* monoclinic ordered In0.5GaAl0.5O3 (C2/m, #12): r²SCAN+rVV10 shear modulus 69 GPa, Young's modulus 180 GPa
* monoclinic Pt7Fe3 (C2/m, #12): r²SCAN shear modulus 74 GPa, Young's modulus 200 GPa
* Sm3Ni6Ga2 (Im-3m): r²SCAN shear modulus 50 GPa, Young's modulus 128 GPa
* orthorhombic TaSc2N3 (Pnma, #62): r²SCAN shear modulus 187 GPa, Young's modulus 454 GPa
* orthorhombic Ni3ScB2 (Imma, #74): r²SCAN shear modulus 122 GPa, Young's modulus 310 GPa
* TaVO5 (P4/n): r²SCAN shear modulus 56 GPa, Young's modulus 125 GPa
* SrTi(BO3)2 (R-3): r²SCAN shear modulus 54 GPa, Young's modulus 141 GPa
* cubic Cu4PdDy (F-43m, #216): r²SCAN shear modulus 50 GPa, Young's modulus 133 GPa